Within r²SCAN+rVV10, amorphous Si61Al27B12 oxide (remark: a learned potential made the glass) is found to have a density of 2.293 g/cm³, a Young's modulus of 67.9 GPa, a mean coordination of the cations of 3.92, a mean bond length of 1.637 Å and a formation energy of -2.94 eV/atom.
a-Si$_{0.63}$Y$_{0.25}$Al$_{0.12}$O$_{1.25}$N$_{0.37}$ was studied in r²SCAN+rVV10 (remark: a learned potential made the glass), where its density equals 3.459 g/cm³, its Young's modulus equals 124 GPa, its mean coordination of the cations equals 4.71, its mean bond length equals 1.924 Å and its formation energy equals -2.76 eV/atom.
Within r2SCAN, amorphous Hf61Zr23Si16 oxynitride with 9% N (remark: a learned potential made the glass) is found to have a static dielectric constant of 17.1.
Within r2SCAN, amorphous Ti64Nb30W6 oxide (remark: a learned potential made the glass) is found to have a static dielectric constant of 27.0.